First-principles data

| Formula | Symmetry | Case | Functional | Remark | Result | lab value |
|---|---|---|---|---|---|---|
| orthorhombic C3Mg2N7Sc2Zr6 | No. 65 | - | LDA | - | mean atomic volume 12 Å³/atom | - |
| MgAl2Si10O24 | P1 | - | PBEsol | - | heat of formation -2.8 eV per atom | - |
| rhombohedral CoFe3Si4 (11-23) surface | No. 146 | - | r2SCAN | - | surface energy 2.2 J m-2 | - |
| orthorhombic AsGa2Sb | No. 33 | - | r²SCAN+rVV10 | - | bulk elastic modulus 64 GPa | - |
| tetragonal N2TeTh2 | No. 139 | - | HSEsol | - | computed Eg^dir 2.30 eV; computed band gap with SOC 1.95 eV; mass density 9.63 g/cm3; E_hull (compound itself excluded from the hull) -365 meV per atom | density 9.44 g/cm³ (U2N2Sb type, X-ray density, X-ray diffraction) |
| monoclinic KMnS2 | No. 12 | - | HSE06 | - | computed Eg^dir 2.31 eV | - |
| Rh2BiTe | P-6m2 | (10-10) surface | r2SCAN | on the Bi side of (10−10), nearest to Rh | ΔE‡_diss from H2(g) (r²SCAN) 0.15 eV | - |
| trigonal GeSi | No. 151 | - | HSE06 | - | computed band-gap energy 1.9 eV | Si0.5Ge0.5 (alloy, amorphous): optical gap 1.43 eV (film, hydrogenated a-Si,Ge:H, about 50 at.% Ge, magnetron sputtered, Tauc plot) |
| BaSr2Nb6F20 | Cc | - | r2SCAN | - | r2SCAN high-frequency relative permittivity 2.75 | - |
| trigonal MoO6W | No. 143 | - | r2SCAN | - | heat of formation -2.2 eV per atom | - |
| hexagonal Ge2MoN4 | No. 187 | carriers: electrons | HSE06 | - | me* (HSE06, lightest direction) 0.32 m_0; assured m*_DOS,e (HSE06) 0.81 m_0; HSE06 Fermi surface complexity factor for electrons 2.2; assured Fermi surface complexity factor for electrons from HSE06 2.2; smallest HSE06 direct gap between the first and second conduction bands near the band edge 0.07 eV; minimum vertical separation between the two lowest conduction bands near the CBM (HSE06, up to 5 eV) 0.07 eV | - |
| Sr3SnO | R-3m | - | HSE06 | - | computed Eg^dir 0.97 eV; computed band gap with SOC 0.85 eV | - |
| triclinic C11Ta9Zr4 | No. 1 | dilute Cu solute | r2SCAN | - | E_sol(Cu) 2.76 eV; copper solution energy E_sol at saturation 2.76 eV; change in crystal volume on incorporating a single copper impurity 8.0 Å3; heat of solution at saturation minus that from the element 0.00 eV | - |
| orthorhombic Co2Nb2NiSi3Ti (121) surface | No. 62 | no spin | r2SCAN | - | work function Φ 4.5 eV | - |
| triclinic Cs2NiSTe2 | No. 2 | - | HSE06 | - | computed Eg^dir 1.61 eV; computed band gap with SOC 1.61 eV | - |
| tetragonal Co4N9Sr10 | No. 85 | - | r2SCAN | - | shear modulus G 28 GPa; Young's modulus (Y) 71 GPa | - |
| monoclinic BeCsH5Si | No. 12 | - | r2SCAN | - | computed Eg^dir 3.67 eV | - |
| Hf2ZnGeSb2 | P-4m2 | - | r2SCAN | - | shear modulus G 44 GPa; Young's modulus (Y) 115 GPa | - |
| monoclinic AlCaGeN3 | No. 4 | - | HSE06 | - | computed band-gap energy 4.6 eV | - |
| monoclinic O8Ti3Zr | No. 15 | - | r2SCAN | - | bulk elastic modulus 187 GPa | - |
| rhombohedral FO3SeY3 | No. 166 | - | G₀W₀@r²SCAN | - | computed Eg (G0W0) 4.11 eV | - |
| orthorhombic N2RbV | No. 61 | - | HSE06 | - | computed band-gap energy 1.5 eV | - |
| orthorhombic CoRu2Si3 | No. 19 | - | r2SCAN | - | mean atomic volume 12 Å³/atom | - |
| tetragonal LaMgNTe | No. 129 | - | r²SCAN+rVV10 | - | heat of formation -1.1 eV per atom | - |
| monoclinic Be4Hf12PbSi8Te4 | No. 12 | - | r²SCAN+rVV10 | - | mean atomic volume 19 Å³/atom | - |
| Na2Cu(SO4)2 | P-1 | - | r²SCAN+U+rVV10 | - | bulk elastic modulus 32 GPa | - |
| antiperovskite manganese nickel nitride | No. 221 | - | r2SCAN | - | energy gain of noncollinear order over the lowest collinear state 17.9 meV per magnetic atom; stabilisation energy of non-collinear magnetic order at fixed crystal structure 23.2 meV per magnetic atom; noncoplanar stabilization energy relative to the most stable coplanar or collinear spin configuration 0.0 meV per magnetic atom; energy lowering from the trial's own spin structure to the most stable one found, whether collinear or non-collinear 17.9 meV per magnetic atom; angle between the closest noncollinear magnetic moments 120 °; net moment per magnetic atom from an unconstrained noncollinear calculation 0.00 Bohr magnetons | - |
| orthorhombic AlCaGd2MgNO11Si3 | No. 22 | - | r2SCAN | the magnetic order is undecided | maximum local moment m_max 6.88 Bohr magnetons; μ_0M_s 0.00 T; magnetic energy difference ΔE = E_other − EFM (lowest-energy other order) 0.0 meV per magnetic atom | - |
| CrMoO6 | P-1 | - | r²SCAN+rVV10 | - | net magnetization 0.0 μB per atom | - |
| Ca7Cu8MgN8 | I-4m2 | - | HSE06 | - | computed band-gap energy 1.5 eV | - |
| Y6Pd16In7 | Fm-3m | - | r2SCAN | - | net magnetization 0.0 μB per atom | - |
| ScGeSe3 | P-31m | neutral Se vacancy, Se-rich | r²SCAN+rVV10 | - | E_form 2.1 eV | - |